Calculated properties

MeOH adsorbed on bare hexagonal La2O3(0001), not dissociated, surface concentration 0.83E14 cm-2 by r²SCAN+rVV10 (remark: at best metastable, as a reacted form is lower in r2SCAN+rVV10) -> shortest bond from adsorbate O to surface La 2.64 Å, shortest bond from adsorbate H to surface La 2.60 Å, shortest hydrogen bond (O-H···O, from the adsorbate's H to the acceptor) 1.66 Å, largest change in O-H bond length on adsorption 0.040 Å, largest change in C-H bond length on adsorption 0.003 Å, largest change in C-O bond length on adsorption 0.001 Å